Within r2SCAN, the Ta impurity in a Σ13 [001](510) symmetric tilt boundary of BCC Mo (with 1.32 solute atoms per square nanometre) (remark: this method missed its lab check) is found to have a segregation energy from its most stable site in bulk Mo (negative if bound) (most stable site) of -0.35 eV.